Computed values

r²SCAN predicts that Zr2CoAs (Amm2) has a number of 4p electrons per arsenic atom in filled states of 3.8 and a band center ε_4p − EF of occupied As states of -4.42 eV.

r²SCAN predicts that SrPdZn2Ga (Imm2, orthorhombic) has a number of 4d electrons per palladium atom in filled states of 9.5, a band center ε_4d − EF of occupied Pd states of -3.04 eV, a number of 3d electrons per zinc atom in filled states of 10, a band center ε_3d − EF of occupied Zn states of -7.37 eV, a number of 4s electrons per gallium atom in filled states of 1.5 and a band center ε_4s − EF of occupied Ga states of -6.36 eV.

r²SCAN predicts that Rh3In2Ga (Cmmm, orthorhombic) has a number of 4d electrons per rhodium atom in filled states of 8.5, a band center ε_4d − EF of occupied Rh states of -2.59 eV, a number of 5s electrons per indium atom in filled states of 0.9, a band center ε_5s − EF of occupied In states of -7.10 eV, a number of 5p electrons per indium atom in filled states of 2.0 and a band center ε_5p − EF of occupied In states of -4.33 eV.

r²SCAN gives Nb3Fe7CoAl (P3m1, trigonal) a number of 4d electrons per niobium atom in filled states of 4.4, a band center ε_4d − EF of occupied Nb states of -2.48 eV, a number of 3d electrons per iron atom in filled states of 6.7, a band center ε_3d − EF of occupied Fe states of -2.70 eV, a number of 3d electrons per cobalt atom in filled states of 7.8 and a band center ε_3d − EF of occupied Co states of -2.81 eV.

r²SCAN gives Cr2Pd9Sn (P4/mmm, tetragonal) a number of 5p electrons per tin atom in filled states of 2.4 and a band center ε_5p − EF of occupied Sn states of -4.38 eV.

r²SCAN gives MgRhP (P-62m, hexagonal) a number of 4d electrons per rhodium atom in filled states of 8.4, a band center ε_4d − EF of occupied Rh states of -3.30 eV, a number of 3p electrons per phosphorus atom in filled states of 4.2 and a band center ε_3p − EF of occupied P states of -4.56 eV.

r²SCAN gives TiZnSn (Cmmm, orthorhombic) a number of 3d electrons per titanium atom in filled states of 3.2, a band center ε_3d − EF of occupied Ti states of -1.61 eV, a number of 3d electrons per zinc atom in filled states of 10, a band center ε_3d − EF of occupied Zn states of -7.70 eV, a number of 5s electrons per tin atom in filled states of 1.5 and a band center ε_5s − EF of occupied Sn states of -8.18 eV.

r2SCAN+rVV10 gives RbLi2BiI6 (R-3) a number of 4p electrons per rubidium atom in filled states of 6.0, a mean energy of the filled rubidium 4p states measured from the valence band edge of -10.01 eV, a number of 6s electrons per bismuth atom in filled states of 2.0, a mean energy of the filled bismuth 6s states measured from the valence band edge of -9.88 eV, a number of 6p electrons per bismuth atom in filled states of 2.3 and a number of 5p electrons per iodine atom in filled states of 5.5.

r²SCAN gives CsMgCl3·6H2O (C2/c, monoclinic) a number of 3p electrons per chlorine atom in filled states of 5.7 and a mean energy of the filled chlorine 3p states measured from the valence band edge of -0.44 eV.

r²SCAN predicts that Ba2PdPt4Sb3 (P-4m2, tetragonal) has a number of 5s electrons per antimony atom in filled states of 1.7, a band center ε_5s − EF of occupied Sb states of -9.88 eV, a number of 5p electrons per antimony atom in filled states of 3.6 and a band center ε_5p − EF of occupied Sb states of -3.69 eV.

r2SCAN+U+rVV10 gives V(C4O4)F·2H2O (P2_1/c, monoclinic) a number of 3d electrons per vanadium atom in filled states of 3.0, a mean energy of the filled vanadium 3d states measured from the valence band edge of -2.49 eV, a number of 1s electrons per hydrogen atom in filled states of 0.4, a mean energy of the filled hydrogen 1s states measured from the valence band edge of -8.77 eV, a number of 2p electrons per carbon atom in filled states of 2.2 and a mean energy of the filled carbon 2p states measured from the valence band edge of -6.26 eV.

r²SCAN predicts that La4PtAg2In (R-3m, rhombohedral) has a number of 4d electrons per silver atom in filled states of 9.7, a band center ε_4d − EF of occupied Ag states of -5.09 eV, a number of 5s electrons per indium atom in filled states of 1.2, a band center ε_5s − EF of occupied In states of -5.37 eV, a number of 5p electrons per indium atom in filled states of 2.2 and a band center ε_5p − EF of occupied In states of -1.38 eV.